Calculations on a surface Cu atom (bonded to 9 Cu, and to Cl of the adsorbate; level with the adsorbate-free surface's top heavy atom; one of 9 alike) beside the adsorbed product of the step MoCl3* → MoCl2* + Cl* (earlier: MoCl5 dissociates at its bond to Cl, then the fragment gives Cl to the face) on clean Cu(111) (surface concentration Γ = 1.14 nm⁻²) with r2SCAN on r2SCAN+rVV10 geometries (remark: the product may have lower forms) yield a ground-state q_Bader(Cu) of 0.15 e, a Cu Bader charge (core-hole state, incl. hole charge) of 0.65 e and a difference between the highest and lowest initial-state Cu 2p3/2 shifts of like atoms of 0.14 eV.